DFT results

## orthorhombic Sc2Ni2Zn (Immm, orthorhombic)
r2SCAN results
ΔHf: -0.51 eV atom⁻¹

## AuCu2Zn (I-4m2), (100) surface, 3.8 Å film
HSE06 results
D(E) averaged from about 0.2 eV below to about 0.2 eV above EF: 0.249 states/eV per atom

## tetragonal ScAlGe (I4/mmm, tetragonal)
PET-OMat-S (machine-learned potential) results
ΔHf: -0.58 eV atom⁻¹

## tetragonal Al7PSb6 (I-4m2, tetragonal), Zn_Al (site 1 of 4), substitution level 1/14
B3PW91 results
remark: doubtful
net spin magnetic moment per cell: 0.000 Bohr magnetons
highest spin magnetic moment among all atomic sites: 0.000 Bohr magnetons

## FeCoAl2 (P4/mmm), neutral Fe vacancy, under +2.25% of biaxial strain in the (001) plane, 32-atom cell
PBEsol results
average outward displacement of the defect's nearest neighbors: 0.013 angstrom
maximum host-atom displacement Δr_max: 0.086 angstrom

## trigonal Ba3Ru2NiO9 (P-3m1, trigonal), Re_Ru, substitution level 1/4
LDA+U results
remark: not the ground state; doubtful: the moment doesn't fit the electron count, so bands are partly filled on this k-mesh
net spin magnetic moment per cell: 7.984 Bohr magnetons
highest spin magnetic moment among all atomic sites: 1.722 Bohr magnetons

## tetragonal ordered Sc3In0.5Ga0.5 (P4/mmm, tetragonal)
HSE06 results
D(E) averaged from about 0.4 eV below to about 0.4 eV above EF: 1.160 states/eV per atom

## CsUAgSe3 (Cmcm)
HSE06 results
highest spin magnetic moment among all atomic sites: 1.952 Bohr magnetons